When [Cr(H3SiO4)(OH)(H2O)4]⁺ in aqueous solution (octahedral, quartet, ligand bound by 1 O, protonated at O ×3; ligand, in any protonation state: silicate) is calculated with ωB97M-V/SMD//B3LYP-D4 with no outer waters, the Wiberg bond order of the Cr–O bond to the ligand is 0.56, the WBI of the Cr–O(hydroxide) bond is 0.61, the smallest WBI between Cr and a coordinated water molecule is 0.25 and the WBI_max(Cr–OH₂) is 0.33.